Computed values

DD-PBE0 on HSE06 geometries predicts that the F–N complex (FO–NO) in baddeleyite-type HfO₂ (charge -1, spin 1/2, on the O site with 4 Hf at a mean 2.20 Å and the O site with 3 Hf at a mean 2.08 Å, about C1 symmetry, nucleus: Hf with 7 O at 2.04 to 2.24 Å, 3.53 Å from the atom with the most spin) (remark: hardly checked against measurements for such a metal; the orbital term is left out, and may be large; the isotropic part lacks core polarization) has a ¹⁷⁷Hf Fermi contact hyperfine interaction of 11.3 MHz and a ¹⁷⁷Hf dipolar HFC A_dip (A∥ = A_iso + 2A_dip) of -0.35 MHz.